1. C14H13NO7 (space group P21): r²SCAN+rVV10 electron density of states mass 12 m_e, effective density of conduction states at 300 K 1e+21 per cm³, distance to the next conduction band 0.00 eV, hole mass 19 m_e, hole density of states mass 9.5 m_e, effective density of valence states at 300 K 7.3e+20 per cm³
2. Fr2NiH6 (space group Fm-3m): r²SCAN electron density of states mass 3.1 m_e, effective density of conduction states at 300 K 1.3e+20 per cm³, distance to the next conduction band 1.13 eV, distance to the next valence band 0.00 eV
3. Li6IrO6 (space group R-3): r²SCAN electron density of states mass 10 m_e, effective density of conduction states at 300 K 8.2e+20 per cm³, distance to the next conduction band of its spin 0.02 eV, hole mass 4.2 m_e, hole density of states mass 8.9 m_e, effective density of valence states at 300 K 6.6e+20 per cm³
4. Tl2NpBr2Cl4 (space group C2/m): r²SCAN+rVV10 electron density of states mass 11 m_e, effective density of conduction states at 300 K 8.8e+20 per cm³, distance to the next conduction band of its spin 0.01 eV, hole mass 10 m_e, hole density of states mass 7.0 m_e, effective density of valence states at 300 K 4.7e+20 per cm³
5. Ca2RhVO6 (space group P21/c): r²SCAN electron density of states mass 2.7 m_e, effective density of conduction states at 300 K 1.1e+20 per cm³, distance to the next conduction band 0.00 eV, hole mass 3.7 m_e, hole density of states mass 12 m_e, effective density of valence states at 300 K 1e+21 per cm³
6. Fr2Ag2ZrTe4 (space group C222): r²SCAN+rVV10 electron density of states mass 0.66 m_e, effective density of conduction states at 300 K 1.3e+19 per cm³, distance to the next conduction band 0.49 eV, hole mass 0.91 m_e, hole density of states mass 0.97 m_e, effective density of valence states at 300 K 2.4e+19 per cm³
7. Fr3Ca2I2Cl5 (space group I4/mmm): r²SCAN+rVV10 electron density of states mass 0.34 m_e, effective density of conduction states at 300 K 4.9e+18 per cm³, distance to the next conduction band 0.04 eV, hole mass 2.1 m_e, hole density of states mass 11 m_e, effective density of valence states at 300 K 8.9e+20 per cm³
8. Rb2BaSrCl6 (space group P21/c): r²SCAN+rVV10 electron density of states mass 0.43 m_e, effective density of conduction states at 300 K 7.1e+18 per cm³, distance to the next conduction band 0.71 eV, hole mass 7.6 m_e, hole density of states mass 12 m_e, effective density of valence states at 300 K 1.1e+21 per cm³
9. Eu3BiV4O16 (space group C222): r²SCAN electron density of states mass 14 m_e, effective density of conduction states at 300 K 1.3e+21 per cm³, distance to the next conduction band of its spin 0.00 eV, distance to the conduction bottom of the other spin 2.74 eV, hole mass 4.7 m_e, hole density of states mass 4.8 m_e
10. CaNiO3 (space group P63mc): r²SCAN+U electron density of states mass 9.0 m_e, effective density of conduction states at 300 K 6.8e+20 per cm³, distance to the next conduction band 0.00 eV, hole mass 1.7 m_e, hole density of states mass 1.7 m_e, effective density of valence states at 300 K 5.8e+19 per cm³
11. RbNa2CeCl6 (space group R3): r²SCAN+U electron density of states mass 41 m_e, effective density of conduction states at 300 K 6.5e+21 per cm³, distance to the next conduction band of its spin 0.00 eV, distance to the conduction bottom of the other spin 0.84 eV, hole density of states mass 25 m_e, effective density of valence states at 300 K 3.2e+21 per cm³
12. CsGaSb2 (space group C2/c): r²SCAN+rVV10 electron density of states mass 0.72 m_e, effective density of conduction states at 300 K 1.5e+19 per cm³, distance to the next conduction band 0.96 eV, hole mass 0.97 m_e, hole density of states mass 1.9 m_e, effective density of valence states at 300 K 6.5e+19 per cm³
13. PrPmO2(O2) (space group Cm): r²SCAN electron density of states mass 1.6 m_e, effective density of conduction states at 300 K 5.1e+19 per cm³, distance to the next conduction band 0.60 eV, hole mass 1.6 m_e, hole density of states mass 3.5 m_e, effective density of valence states at 300 K 1.6e+20 per cm³
14. Rb3NiH5 (space group P4/mbm): r²SCAN electron density of states mass 3.3 m_e, effective density of conduction states at 300 K 1.5e+20 per cm³, distance to the next conduction band 0.00 eV, hole mass 20 m_e, hole density of states mass 19 m_e, effective density of valence states at 300 K 2e+21 per cm³
15. Hg11Ga4As4Br16 (space group C2/m): r²SCAN+rVV10 electron density of states mass 0.27 m_e, effective density of conduction states at 300 K 3.4e+18 per cm³, distance to the next conduction band 0.66 eV, hole mass 6.0 m_e, hole density of states mass 5.8 m_e, effective density of valence states at 300 K 3.5e+20 per cm³
16. SrZnAsH (space group P4/nmm): r²SCAN electron density of states mass 0.29 m_e, effective density of conduction states at 300 K 3.9e+18 per cm³, distance to the next conduction band 0.93 eV, hole mass 0.81 m_e, hole density of states mass 3.7 m_e, effective density of valence states at 300 K 1.8e+20 per cm³
17. colemanite (CaB3O4(OH)3·H2O): r²SCAN electron density of states mass 0.57 m_e, effective density of conduction states at 300 K 1.1e+19 per cm³, distance to the next conduction band 1.02 eV, hole mass 9.5 m_e, hole density of states mass 12 m_e, effective density of valence states at 300 K 1.1e+21 per cm³
18. Mg3Sb2 (space group C2/m): r²SCAN+rVV10 electron density of states mass 0.78 m_e, effective density of conduction states at 300 K 1.7e+19 per cm³, distance to the next conduction band 0.26 eV, hole mass 0.40 m_e, hole density of states mass 1.1 m_e, effective density of valence states at 300 K 3e+19 per cm³; vs lab value: Mg3Sb2 (hexagonal, P-3m1): hole mass 0.57 m_e (density-of-states)
19. Li4Ca3Mn2N6 (space group C2/m): r²SCAN electron density of states mass 2.7 m_e, effective density of conduction states at 300 K 1.1e+20 per cm³, distance to the next conduction band of its spin 0.31 eV, hole mass 5.2 m_e, hole density of states mass 8.9 m_e, effective density of valence states at 300 K 6.7e+20 per cm³
20. Bi2FeTiO6 (space group P21/c): r²SCAN+U electron density of states mass 1.0 m_e, effective density of conduction states at 300 K 2.5e+19 per cm³, distance to the next conduction band of its spin 0.12 eV, hole density of states mass 25 m_e, effective density of valence states at 300 K 3.1e+21 per cm³, distance to the next valence band of its spin 0.00 eV
21. TlEuI3 (space group Cmcm): r²SCAN+rVV10 electron density of states mass 0.34 m_e, effective density of conduction states at 300 K 5e+18 per cm³, distance to the next conduction band of its spin 0.23 eV, distance to the conduction bottom of the other spin 0.28 eV, hole mass 34 m_e, hole density of states mass 23 m_e
22. C30H30O4 (space group P-1): r²SCAN+rVV10 electron density of states mass 9.1 m_e, effective density of conduction states at 300 K 6.9e+20 per cm³, distance to the next conduction band 2.30 eV, hole mass 2.5 m_e, hole density of states mass 7.0 m_e, effective density of valence states at 300 K 4.7e+20 per cm³
23. Y2V2O7 (space group Fd-3m): r²SCAN+U electron density of states mass 0.58 m_e, effective density of conduction states at 300 K 1.1e+19 per cm³, distance to the next conduction band of its spin 0.00 eV, distance to the conduction bottom of the other spin 1.01 eV, hole mass 11 m_e, hole density of states mass 18 m_e
24. orthorhombic GdMn2O5: r²SCAN+U electron density of states mass 4.4 m_e, effective density of conduction states at 300 K 2.3e+20 per cm³, distance to the next conduction band of its spin 0.00 eV, hole mass 6.5 m_e, hole density of states mass 6.8 m_e, effective density of valence states at 300 K 4.5e+20 per cm³